Calculated properties

| formula | symmetry | system | theory | remark | result |
|---|---|---|---|---|---|
| product complex (PC) for WOCl3F + HCl → WOCl4 + HF (protolysis, gas phase) | - | calculated as a singlet | ωB97M-V//ωB97X-D3(BJ) | not checked against measurements | H(298 K) − ΣH(free reactants, 298 K) -2.8 kJ mol⁻¹ |
| H interstitial near the amorphous Al2O3/bixbyite In2O3(001) interface | - | distance to interface 2 = 0.6 Å, in a-Al2O3, CN(O) = 1 at q = +1, CN(Al) = 2 at q = -1 | HSE06 | one site in one model; its depth differs with its charge | spin-only total magnetic moment of the supercell, charge state -1 0.00 μ_B; length of the shortest bond formed by the H atom, with Al, charge state -1 1.741 angstrom; atomic charge of H in the intrinsic atomic orbital basis, charge state -1 -0.24 e |
| monoclinic (P21/c) Hf0.5Zr0.5O2 with La on 6.25% of the cation sites and P on 6.25% of the cation sites | - | stress-free, one quasi-random Hf14Zr14La2P2O64 cell | HSE06 on r2SCAN+rVV10 geometries | not checked against measurements | computed band gap (counting any defect levels) 5.22 eV |
| ZrN | Fm-3m | bound O–vacancy pair, with the vacancy on the N site,, O coordinated by 6 Zr | r²SCAN | rough, from a coarse k-mesh | V_rel 0.2 Å^3 |
| the gas-phase dissociative electron attachment e⁻ + SiI(OMe)3 → SiI(OMe)2 + OCH3⁻ | - | - | CCSD(T)//ωB97X-D3(BJ) | not checked against measurements | thermochemical threshold Eth(0 K) 3.65 eV |
| amorphous In-Ga-O with In:Ga = 1:2 | - | Ga atom (bonded to 4 O; 3.72 Å from the defect) at an O vacancy (charge 0; the missing O was bonded to 2 In and 1 Ga; nearest metals Ga at 1.4 Å, In at 2.1 Å, In at 2.5 Å, Ga at 2.9 Å and Ga at 3.3 Å) | r²SCAN | not checked against measurements; a learned potential made the glass; with the core hole its sign may differ | Ga 1s binding energy shift without final-state effects, relative to the Ga average in the defect-free film 0.04 eV; Ga 1s BE shift (initial state only, same atom, defective minus pristine) 0.05 eV |
| RuCl2(CO)3 on the (0001) surface of ruthenium precovered with 13.8 aluminum atoms per nm² | - | 1.02 nm² of surface per periodic cell | RPBE//rev-vdW-DF2 | the same calculation in rev-vdW-DF2 missed its lab check on clean surfaces; an adsorbed state may be short-lived; it may split as it lands | adsorbate binding energy (negative = attractive) -1.86 eV; coverage-induced change in adsorption energy from the clean surface (positive if weaker) 0.84 eV |
| free-standing HfO2 slab (parent phase: tetragonal P42/nmc, orientation: (101), cation layers: 6) | - | indexed to 3.6 Å × 3.6 Å × 5.2 Å, 2 H2O adsorbed on either face, 2 Gd for Hf with 1 O vacancy per 45 Å² of cell area, dopants mid-slab | r2SCAN on r2SCAN+rVV10 geometries | not checked against measurements; the doped film is only metastable | E_sol (from bixbyite Gd2O3, releasing m-HfO2) -0.429 eV per Gd |